Computed values

formula	symmetry	case	method	volume per atom [Å^3/atom]
trigonal NiAgIn2	P-3m1	-	PET-OMat-S (machine-learned potential)	20.8
cubic MgTlBi	F-43m	-	TM	29.2
tetragonal Mg4IrCu	I422	at 7.5 GPa	HSE06 hybrid DFT	16.6
trigonal Hf4TiS6Se4	P3m1	+1% uniaxial strain along [1-100]	HSE06+D3(BJ)	21.7
triclinic SrB2SiS6	P1	-	vdW-DF3-opt1	18.1
Mg2Al2Te4Se	P-3m1	-0.5% uniaxial strain along [1-100]	r²SCAN+rVV10	28.4
rhombohedral PdPt2Te6	R-3	-	PET-OMAD-S (machine-learned potential)	24.0
KLiAl2Si2	P4mm	-	DFT (PBEsol)	22.5